CeAgP4O12 (P21/c, No. 14); r2SCAN+U (remark: the magnetic order is undecided); maximum on-site magnetic moment: 0.95 μ_B; net magnetization: 0.05 T; energy by which FM order is favored over the best competing order: 0.0 meV per magnetic atom
LiSbS2 (R-3); the study of doping limits (r2SCAN+rVV10, against HSE06's band edges); E_CBM − E_pin for n-type doping: 0.34 eV; p-type doping limit above the VBM: 1.34 eV; min(n-type doping limit below CBM, p-type doping limit above VBM): 0.34 eV
Mg4Ga8BO16 (P1, No. 1), NSP calculation; r2SCAN; volume: 10.6 Å3/atom
Mn2Fe3Al4 (C2/m, No. 12); r2SCAN (remark: the magnetic order is undecided); magnetization M: 0.00 μB/atom
Mn2Pd6Cu (001) surface (P42/mnm, No. 136); BEEF-vdW, on RPBE's structures; OH adsorption energy (BEEF-vdW): -0.10 eV; OOH adsorption energy (BEEF-vdW): 3.52 eV; BEEF-vdW adsorption energy difference (OH minus OOH): -3.62 eV
Ti2IrGa3 (10-10) surface (P63/mmc, No. 194); r2SCAN; electron work function: 4.03 eV
Cs2HfAs2O8 (Pnma, No. 62); r2SCAN; magnetization M: 0.00 μB/atom
Mg3HgTe4 (110) surface (I-42m, No. 121), against: water; r2SCAN+rVV10 (remark: about 0.5 eV more on a face of like energy); semi-local DFT ionization potential (IP): 5.88 eV; electron affinity E_ea calculated with a semilocal XC functional: 3.97 eV